- beta-ZrF4 (-111), top Zr atom (originally bonded to 6 F) carrying 1 OCH3 (the surface has 1 F fewer), 1.80 nm² supercell: r2SCAN+rVV10 Bader charge of the Zr atom 2.82 e, total ligand charge from Bader analysis -0.50 e, outward displacement Δz of the zirconium atom 0.00 angstrom, bond length from the Zr atom to its nearest bonded surface atom 2.03 angstrom, number of remaining Zr–surface bonds 5
- unsupported 4-cation-layer (011) slab cleaved from ferroelectric o-HfO2 (Pca21), polar axis along c, 3 H2O adsorbed on each surface and 1 H⁺ transferred from the positive to the negative surface per 37 Å² cell: r2SCAN+rVV10 (remark: not checked against measurements) surface formation energy (mean of both faces, relative to the crystal and free H2O at 0 K) -0.11 J/m^2, formation energy relative to monoclinic P21/c bulk and gas-phase H2O at 0 K -16.6 meV per cation, energy of the parent bulk crystal relative to the bulk monoclinic (P21/c) phase 44.8 meV per cation, E_ads(H2O) per cell vs. the bare slab (negative = favourable) -10.344 eV
- Ru(0001) with a quarter monolayer of atomic oxygen adsorbed at hcp hollows in a (2×2) arrangement, surface Ru atom (bonded to O and 9 Ru, and to C and F of the adsorbate; 1.0 Å below the adsorbate-free surface's top heavy atom) beside reacted CF2 (split into CF (on Ru) and F (on Ru)), surface coverage 0.99 nm⁻²: PBEsol ΔSCF on r2SCAN+rVV10 geometries (remark: its lab check passed, but had no case like this; other products may be lower) Ru 3d5/2 core-electron binding energy (CEBE) from E_F on a scale anchored to one measured line 280.29 eV, Ru 3d5/2 chemical shift referenced to the substrate's own Ru 3d5/2 line 0.30 eV
- gas-phase dissociative electron attachment e⁻ + HfCpMe3 → HfCpMe2 + CH3⁻: r2SCAN-D4//ωB97X-D3(BJ) (remark: not checked against measurements) E_th (thermochemical, 0 K) 3.30 eV
- gaseous BH2(NH2), name: aminoborane: CCSD(T)//ωB97X-D3(BJ) (remark: not checked against measurements) adiabatic ionization energy (AIE) 10.54 eV
- perovskite NaTaO3, (001) film at 0% biaxial strain, space group Pnma, pseudocubic axes a ≤ b, single domain at 0 K and fixed strain: PBEsol (remark: the same calculation in r2SCAN+rVV10 missed its lab check; the soft mode is very sensitive to the pseudopotentials) out-of-plane differential permittivity averaged over fields from −1 to +1 MV/cm 134, electric-field-induced polarisation normal to the film plane at 1 MV/cm 11.75 μC/cm², dielectric energy storage density under a field of 1 MV/cm perpendicular to the film 5.21 J/cm³
- 3C-SiC in No. 216, As interstitial (As_i), at the global minimum of its migration energy profile: PBEsol (remark: a rival form or path lies close; not checked against measurements) lowest diagonal component of the elastic dipole tensor in its principal axes, for charge state +1 and a Fermi level at the valence band edge (positive if it swells the crystal) 30.3 eV, intermediate principal value of the force dipole tensor (elastic dipole, positive for dilation of the crystal) in the +1 charge state, E_F at the valence band top 33.5 eV, largest principal value of the elastic dipole tensor in charge state +1 with the Fermi level at the VBM (positive for lattice expansion) 48.2 eV
- amorphous In-Ga-Zn oxide (In:Ga:Zn = 2:1:2), In atom (bonded to 5 O; 3.92 Å from the defect) at an O vacancy holding one H (charge +1; as H on metal; the missing O was bonded to 3 In; nearest metals In at 2.1 Å, In at 2.1 Å, In at 2.6 Å, In at 3.3 Å and Zn at 3.5 Å): r2SCAN (remark: such values missed their lab check, which had only other elements; a learned potential made the glass) ¹¹⁵In nuclear quadrupole coupling constant (C_Q) -267 MHz, electric-field-gradient (EFG) asymmetry η 0.56
- gaseous CH2FCH2F, name: 1,2-difluoroethane: B2GP-PLYP-D3(BJ)//ωB97X-D3(BJ) vertical ionization energy 12.44 eV, adiabatic ionization energy (AIE) 11.32 eV
- amorphous indium gallium zinc oxide with an atomic ratio of In:Ga:Zn = 3:1:1, O atom (neighbours Ga at 1.82 Å (which has 4 O), In at 2.07 Å (5 O), In at 2.09 Å (6 O)), quenched structure 4, no defects, broadening of 1 eV, energy axis shifted so the ZnO peak matches experiment: LAK with a full core hole on r2SCAN geometries (remark: such values missed their lab check; a learned potential made the glass) rising-edge energy at 0.25 Mb in the O K-edge absorption spectrum 531.96 eV, spectral centroid E_c of the oxygen K-edge absorption in the range 528 to 548 eV 538.78 eV, O K-edge XANES peak energy (peak 1 of 4) 534.8 eV, O K-edge NEXAFS peak energy (2nd peak out of 4) 537.1 eV, O K-edge XANES peak position (peak 3 of 4) 540.4 eV, O K-edge XANES peak energy (peak 4 of 4) 545.2 eV
- reaction Cu(cod)* → Cu* + cod* on Al-terminated θ-CuAl2(001), cod: 1,5-cyclooctadiene: r2SCAN+rVV10//rev-vdW-DF2 (remark: the same calculation in rev-vdW-DF2 missed its lab check; the saddle has no imaginary mode on a rigid slab; the surface itself rearranges) forward activation barrier from the adsorbed reactant 0.80 eV
- clean tungsten (110) surface, reaction HfCp(OMe)3 → Hf(OMe)3* + C5H5* (HfCp(OMe)3 = (cyclopentadienyl)trimethoxohafnium), surface cell area 1.13 nm²: r2SCAN+rVV10 (remark: this method missed its lab check on barriers) activation energy from the adsorbed state 1.38 eV, apparent barrier (transition state vs. separated reactants) -2.48 eV
- Si0.5Ge0.5(100) (2×1) reconstruction with one F on each atom of the dimers, etch step (*Ge)2(*GeF)SiF + H(g) → (*Ge)2SiHF + *GeF• (H• breaking the Si-Ge dimer bond, from the Si side), site with one Si atom initially bonded to one F (1.59 Å) and three Ge (2.38, 2.39, 2.46 Å), 1.22 nm² surface cell: r2SCAN+rVV10 (remark: one random arrangement of the alloy) ΔZPE of reaction (separated reactants → product) 0.20 eV
- zircon-type HfSiO4, H interstitial (H_i), charge +1, C1 symmetry, local vibrational mode: the 3rd highest of 4, a bend or wag of H across its bond to O, in a phonon gap: HSE06 at r2SCAN's lattice (remark: its lab check passed, but had no case like this) vibrational frequency in the harmonic approximation 830 cm^-1
- InGaZnO4 (amorphous, quench rate = 3 K/ps), In atom (bonded to 5 O at 2.08 to 2.28 Å), pristine structure from quench run 8: HSE06 on r2SCAN geometries (remark: such values missed their lab check, which had only other elements; a learned potential made the glass) ¹¹⁵In nuclear quadrupole coupling constant (C_Q) -147 MHz
- amorphous indium gallium zinc oxide with an atomic ratio of In:Ga:Zn = 3:2:1, hydroxyl's O at interstitial H (charge +1): HSE06 ΔSCF on r2SCAN geometries (remark: a learned potential made the glass; some sites include a lasting rearrangement of the glass) site-to-site variation (1σ) in the O 1s core-level shift across 8 sites 0.31 eV